First-principles data

Task: estimate the r2SCAN+rVV10 result for the reaction Si2H5* + H* → SiH2* + SiH4(g) (elimination from an adsorbed fragment; the group's SiH3 leaves with the other site's H, and its Si atom bonds to that site) at two bonded surface atoms (Si-Si2H5 and Si-H) on Si(110) slab with the remaining surface sites capped by H atoms (1.25 nm² surface cell).
Answer: out-of-plane dipole moment change per cell from the starting surface to the transition state (outward positive) 0.00 e Å, net charge on the reacting H atom from Hirshfeld population analysis of the transition state -0.06 e and shift in the cell's dipole toward the vacuum after the step and purge of any gaseous product, referenced to the pre-step surface 0.06 e Å